According to PET-MAD-S 1.6 (machine-learned potential), trigonal Ta3NbNi8 [P3m1] (+3% shear deformation between [0001] and [1-100]) has an E(ε) − E(0) of 2.397 meV atom⁻¹ and a shear stress τ of 2.053 GPa.
At the DFT (PBEsol) level, tetragonal Ga2AlP3 [I-4m2] (+1.5% (001) biaxial strain) shows a softest optical mode frequency at q = 0 (negative if unstable) of 98.79 1/cm.
At the HSE06@PBE level, GeSi3O8 [C2] (-1% uniaxial strain along [010]) shows a calculated min. direct gap of 6.748 eV.
According to PBE+U, PtCoIr2O6 [P2/m] has a largest local magnetic moment (spin contribution) of 2.700 μ_B.